Q: What does PBEsol give for In5PAsSb3 (R3m)?
A: The mean atomic volume is 31.4 A^3/atom.